First-principles data

r²SCAN predicts that a free-standing [001] NW (diameter 1.35 nm) of copper dialuminide (I4/mcm, No. 140) (48-atom Al32Cu16 repeat unit) (remark: this method missed its lab check on elements' work functions; partly reconstructed from the ideal cut) has a work function of 4.27 eV.
rev-vdW-DF2 predicts that an adsorbed layer of CH3O on Si-terminated MnP-type RhSi(011), indexed with b < a < c (surface cell area 1.58 nm²) has a work function (0.6 per nm²) of 4.78 eV, a mean Bader charge per adsorbate (0.6 per nm²) of -0.80 e, a work function (2.5 per nm²) of 4.64 eV, a mean Bader charge per adsorbate (2.5 per nm²) of -0.80 e, a work function (5.1 per nm²) of 4.49 eV and a mean Bader charge per adsorbate (5.1 per nm²) of -0.79 e.